First-principles data

Na₃Sr₂EuBiAs₂ (Amm2, no. 38) by r²SCAN+U → mean atomic spin moment of europium including its induced spin density 6.98 μB